First-principles data

Ba$_2$SbAs$_2$ [P4/mbm, no. 127] by r2SCAN+rVV10 => L* (CIELAB colour) 72, a* coordinate in CIELAB color space -5, yellowness (b*) 1, C* 5